Computed values

theta-aluminum(III) oxide, Ga dopant on an Al site adjacent to a N dopant on an O site, minimum-energy configuration at every charge state by DD-r²SCAN (remark: not checked against measurements) => lowest principal value of the elastic dipole (positive if it expands the crystal) (charge +1, Fermi level at the valence band top) -5.3 eV, middle principal value of the elastic dipole (positive if it expands the crystal) (charge +1, Fermi level at the valence band top) 9.2 eV, highest principal value of the elastic dipole (positive if it expands the crystal) (charge +1, Fermi level at the valence band top) 15.6 eV
diamond cubic elemental silicon, substitutional Au impurity adjacent to a substitutional Se impurity, minimum-energy configuration at every charge state by r2SCAN (remark: the spin is unsure) => lowest principal value of the elastic dipole (positive if it expands the crystal) (charge +1, Fermi level at the valence band top) 3.1 eV, middle principal value of the elastic dipole (positive if it expands the crystal) (charge +1, Fermi level at the valence band top) 3.1 eV, highest principal value of the elastic dipole (positive if it expands the crystal) (charge +1, Fermi level at the valence band top) 10.3 eV
α-gallium mononitride, F dopant on a N site adjacent to a Zn dopant on a Ga site, minimum-energy configuration at every charge state by DD-r²SCAN (remark: not checked against measurements) => lowest principal value of the elastic dipole (positive if it expands the crystal) (charge +1, Fermi level at the valence band top) 5.7 eV, middle principal value of the elastic dipole (positive if it expands the crystal) (charge +1, Fermi level at the valence band top) 9.1 eV, highest principal value of the elastic dipole (positive if it expands the crystal) (charge +1, Fermi level at the valence band top) 9.2 eV
hafnium zirconate in Pc, La dopant on a Hf site adjacent to an Y dopant on a Hf site, ordered alloy, ground-state structure in each charge state by HSE06 (remark: the pair may not be bound; not checked against measurements) => lowest principal value of the elastic dipole (positive if it expands the crystal) (charge -2, Fermi level at the valence band top) 22.1 eV, middle principal value of the elastic dipole (positive if it expands the crystal) (charge -2, Fermi level at the valence band top) 34.1 eV, highest principal value of the elastic dipole (positive if it expands the crystal) (charge -2, Fermi level at the valence band top) 36.9 eV
4H-carborundum, O dopant on a C site adjacent to a Sc dopant on a Si site, minimum-energy configuration at every charge state by HSE06 (remark: not checked against measurements) => lowest principal value of the elastic dipole (positive if it expands the crystal) (charge +1, Fermi level at the valence band top) 0.3 eV, middle principal value of the elastic dipole (positive if it expands the crystal) (charge +1, Fermi level at the valence band top) 10.1 eV, highest principal value of the elastic dipole (positive if it expands the crystal) (charge +1, Fermi level at the valence band top) 16.8 eV
quartz (silicon(IV) oxide) in P3221, C dopant on a Si site adjacent to interstitial K, minimum-energy configuration at every charge state by HSE06 (remark: the supercell may bias an open shell's anisotropy; not checked against measurements) => lowest principal value of the elastic dipole (positive if it expands the crystal) (charge 0) -5.0 eV, middle principal value of the elastic dipole (positive if it expands the crystal) (charge 0) 4.2 eV, highest principal value of the elastic dipole (positive if it expands the crystal) (charge 0) 16.5 eV
cubic yttrium sesquioxide, Zr dopant on an Y site adjacent to the O vacancy, minimum-energy configuration at every charge state by HSEsol (remark: the spin is unsure; not checked against measurements) => lowest principal value of the elastic dipole (positive if it expands the crystal) (charge -1, Fermi level at the valence band top) -3.0 eV, middle principal value of the elastic dipole (positive if it expands the crystal) (charge -1, Fermi level at the valence band top) 0.9 eV, highest principal value of the elastic dipole (positive if it expands the crystal) (charge -1, Fermi level at the valence band top) 2.8 eV
wurtzite BeO in P63mc, interstitial Li, in the lowest form on its migration path by r2SCAN (remark: not checked against measurements) => lowest principal value of the elastic dipole (positive if it expands the crystal) (charge +1, Fermi level at the valence band top) 5.9 eV, middle principal value of the elastic dipole (positive if it expands the crystal) (charge +1, Fermi level at the valence band top) 5.9 eV, highest principal value of the elastic dipole (positive if it expands the crystal) (charge +1, Fermi level at the valence band top) 9.8 eV
wurtzite AlN in P63mc, Ge on Al's site next to Li on Al's site, in its lowest form at each charge by r2SCAN (remark: the spin is unsure; not checked against measurements) => lowest principal value of the elastic dipole (positive if it expands the crystal) (charge +1, Fermi level at the valence band top) 1.0 eV, middle principal value of the elastic dipole (positive if it expands the crystal) (charge +1, Fermi level at the valence band top) 5.4 eV, highest principal value of the elastic dipole (positive if it expands the crystal) (charge +1, Fermi level at the valence band top) 10.0 eV
B4 zinc monoxide, Cu dopant on a Zn site adjacent to a N dopant on an O site, minimum-energy configuration at every charge state by HSE06 (remark: not checked against measurements) => lowest principal value of the elastic dipole (positive if it expands the crystal) (charge 0) -1.4 eV, middle principal value of the elastic dipole (positive if it expands the crystal) (charge 0) 0.0 eV, highest principal value of the elastic dipole (positive if it expands the crystal) (charge 0) 2.0 eV
monoclinic zirconium(IV) oxide in P21/c, Mg dopant on a Zr site adjacent to a N dopant on an O site, minimum-energy configuration at every charge state by DD-r²SCAN (remark: the supercell may bias an open shell's anisotropy; not checked against measurements) => lowest principal value of the elastic dipole (positive if it expands the crystal) (charge 0) -4.6 eV, middle principal value of the elastic dipole (positive if it expands the crystal) (charge 0) 0.7 eV, highest principal value of the elastic dipole (positive if it expands the crystal) (charge 0) 5.8 eV
zircon-type hafnium(IV) silicate, F dopant on an O site adjacent to a P dopant on a Si site, minimum-energy configuration at every charge state by r2SCAN (remark: not checked against measurements) => lowest principal value of the elastic dipole (positive if it expands the crystal) (charge 0) 0.5 eV, middle principal value of the elastic dipole (positive if it expands the crystal) (charge 0) 2.4 eV, highest principal value of the elastic dipole (positive if it expands the crystal) (charge 0) 8.2 eV